Compound & Case & Functional & Summed spin population Σρ(C) [electrons] & Summed spin population Σρ(Si) [electrons] \\
\hline
4H-silicon carbide & native C interstitial (C$_{\mathrm{i}}$), 4H, charge state +1, S = 1/2, approximately C1 symmetry & HSE06 & 0.84 & 0.16 \\